{"compound": "Si(GeH3)(SiH3)2-H + H2O2 reaction (aqueous Si-H oxidation, cluster model of SiGe)", "system": "single-step oxidation in 1 M etchant, 3 extra water molecules treated explicitly", "method": "LC-ωPBE-D3(BJ)/SMD//B3LYP-D4", "remark": "this method missed its lab check", "Gibbs free energy of the reactant complex relative to the separated reactants at 25 °C [kJ mol⁻¹]": 30.3, "ΔG(separated reactants → TS) at 25 °C with Si–O/H–O forming, Si–H/O–O breaking and 4 H transferring [kJ mol⁻¹]": 204.3, "product-complex free energy at 25 °C, referenced to the free reactants [kJ mol⁻¹]": -380.3}
{"compound": "aqueous cleavage of the Si-As bond of Si(OH)3-AsH2 (a cluster model of arsenic-doped silicon) by HF", "system": "3 additional explicit water molecules, 1 M etchant, associative mechanism", "method": "LC-ωPBE-D3(BJ)/SMD//B3LYP-D4", "remark": "this method missed its lab check", "Gibbs free energy of the reactant complex relative to the separated reactants at 25 °C [kJ mol⁻¹]": 21.5, "relative Gibbs energy of TS1 (Si-F formation, 25 °C, separated reactants taken as zero) [kJ mol⁻¹]": 59.8, "Gibbs energy change from the separated reactants to the first intermediate (adduct) at 25 °C [kJ mol⁻¹]": 41.6, "Gibbs energy at 25 °C of the second transition state, where the silicon–arsenic bond breaks, referenced to infinitely separated reactants [kJ mol⁻¹]": 65.3, "Gibbs free energy of the second intermediate (bond cleaved, new group on the central atom) relative to the separated reactants at 25 °C [kJ mol⁻¹]": 44.3, "product-complex free energy at 25 °C, referenced to the free reactants [kJ mol⁻¹]": -80.6}
{"compound": "the aqueous cleavage of the Si-O bond of Si(OH)3-OSiH3 (a cluster model of SiO2) by F⁻ with NH4⁺", "system": "3 further explicit waters, etchant at 1 mol/L, its parts already together, associative path", "method": "LC-ωPBE-D3(BJ)/SMD//B3LYP-D4", "remark": "this method missed its lab check", "Gibbs free energy of the reactant complex relative to the separated reactants at 25 °C [kJ mol⁻¹]": 10.8, "relative Gibbs energy of TS1 (Si-F formation, 25 °C, separated reactants taken as zero) [kJ mol⁻¹]": 43.5, "G(adduct intermediate) − G(separated reactants) at 25 °C [kJ mol⁻¹]": 22.5, "Gibbs energy at 25 °C of the second transition state, where the silicon–oxygen bond breaks, referenced to infinitely separated reactants [kJ mol⁻¹]": 68.1, "product-complex free energy at 25 °C, referenced to the free reactants [kJ mol⁻¹]": 35.0}
{"compound": "aqueous cleavage of the Si-O bond of SiH2(OH)-OSiH3 (a cluster model of hydrogen silsesquioxane) by water (helped by H3PO4)", "system": "3 additional explicit water molecules, 1 M etchant, associative mechanism", "method": "PBE0-D3(BJ)/SMD//B3LYP-D4", "remark": "this method missed its lab check", "Gibbs free energy of the reactant complex relative to the separated reactants at 25 °C [kJ mol⁻¹]": 24.1, "relative Gibbs energy of TS1 (Si-O formation, 25 °C, separated reactants taken as zero) [kJ mol⁻¹]": 50.0, "G(adduct intermediate) − G(separated reactants) at 25 °C [kJ mol⁻¹]": 49.5, "ΔG_TS2 (Si-O breaking + 4 H transfers, T = 25 °C, relative to the free reactants) [kJ mol⁻¹]": 64.7, "product-complex free energy at 25 °C, referenced to the free reactants [kJ mol⁻¹]": 33.5}
{"compound": "the aqueous cleavage of the Si-Ge bond of Si(OH)3-GeH3 (a cluster model of SiGe) by F⁻", "system": "3 further explicit waters, etchant at 1 mol/L, associative path", "method": "LC-ωPBE-D3(BJ)/SMD//B3LYP-D4", "remark": "this method missed its lab check", "Gibbs free energy of the reactant complex relative to the separated reactants at 25 °C [kJ mol⁻¹]": 17.9, "relative Gibbs energy of TS1 (Si-F formation, 25 °C, separated reactants taken as zero) [kJ mol⁻¹]": 44.7, "Gibbs energy change from the separated reactants to the first intermediate (adduct) at 25 °C [kJ mol⁻¹]": 34.5, "Gibbs energy at 25 °C of the second transition state, where the silicon–germanium bond breaks, referenced to infinitely separated reactants [kJ mol⁻¹]": 54.4, "Gibbs free energy of the second intermediate (bond cleaved, new group on the central atom) relative to the separated reactants at 25 °C [kJ mol⁻¹]": 27.3, "relative Gibbs energy of the third transition state (hydrogen transfer, 25 °C, separated reactants = 0) [kJ mol⁻¹]": 35.7}
{"compound": "Si–O bond-breaking reaction in H3PO4-assisted aqueous hydrolysis of a low-k organosilicate, modeled by the Si(CH3)2(OH)-OSi(OH)3 cluster", "system": "3 additional explicit water molecules, 1 M etchant, associative mechanism", "method": "r2SCAN-D4/SMD//B3LYP-D4", "remark": "this method missed its lab check", "Gibbs free energy of the reactant complex relative to the separated reactants at 25 °C [kJ mol⁻¹]": 4.2, "G(adduct intermediate) − G(separated reactants) at 25 °C [kJ mol⁻¹]": 94.9, "product-complex free energy at 25 °C, referenced to the free reactants [kJ mol⁻¹]": 14.6}
{"compound": "the aqueous cleavage of the Si-O bond of Si(CH3)3-OSiH3 (a cluster model of a low-k organosilicate) by OH⁻", "system": "3 further explicit waters, etchant at 1 mol/L, associative path", "method": "ωB97M-V/SMD//B3LYP-D4", "remark": "this method missed its lab check", "Gibbs free energy of the reactant complex relative to the separated reactants at 25 °C [kJ mol⁻¹]": 35.8, "relative Gibbs energy of TS1 (Si-O formation, 25 °C, separated reactants taken as zero) [kJ mol⁻¹]": 71.2, "G(adduct intermediate) − G(separated reactants) at 25 °C [kJ mol⁻¹]": 62.7, "Gibbs energy at 25 °C of the second transition state, where the silicon–oxygen bond breaks, referenced to infinitely separated reactants [kJ mol⁻¹]": 65.4, "product-complex free energy at 25 °C, referenced to the free reactants [kJ mol⁻¹]": 2.6}
{"compound": "Si–O bond cleavage in Si(OSiH3)F2-OSiH3 (a cluster model of SiO2) by HF in aqueous solution", "system": "3 additional explicit water molecules, 1 M etchant, associative mechanism", "method": "DLPNO-CCSD(T)/CBS//B3LYP-D4 plus ωB97M-V/SMD solvation", "remark": "this method missed its lab check", "Gibbs free energy of the reactant complex relative to the separated reactants at 25 °C [kJ mol⁻¹]": 28.8, "ΔG‡(TS1) relative to separated reactants (Si–F formation + 2 H transfers, 25 °C) [kJ mol⁻¹]": 53.0, "Gibbs energy change from the separated reactants to the first intermediate (adduct) at 25 °C [kJ mol⁻¹]": 31.5, "Gibbs free energy of the second intermediate (adduct) relative to the separated reactants at 25 °C [kJ mol⁻¹]": 42.8, "G_rel of the 3rd TS (Si-O bond-breaking step, T = 25 °C, zero at isolated reactants) [kJ mol⁻¹]": 48.2, "product-complex free energy at 25 °C, referenced to the free reactants [kJ mol⁻¹]": 38.7}